First-principles data

According to HSE06, CeSn [Pm3̄m] has a magnetization M of 0.62 μB per atom.

According to r²SCAN, Sc₆Ru₄FeCo [P4/mmm] ([100] axis strained uniaxially by +2%) has a magnetization M of 0.23 μB per atom.

At the revTPSS level, BaCuSO₆ [P312] shows a magnetization M of 0.11 μB per atom.

According to LDA, CoPtAgCu [Pmm2] (in the CoNiAgCu lattice) has a magnetization M of 0.34 μB per atom.

According to EV93, Ir₂Co₅ [R3̄m] (biaxial ε∥ = +0.75%, (0001) plane) has a magnetization M of 1.38 μB per atom.

At the HSE06 level, DyCsSe₂ [R3̄m] shows a magnetization M of 1.25 μB per atom.

At the LAK level, Ru₆CoCu [Pm3̄] (remark: doubtful) shows a magnetization M of 0.87 μB per atom.

According to HSE06, LiFeBr2I2 [C2] (-0.75% biaxial strain in the (001) plane) has a magnetization M of 0.00 μB per atom.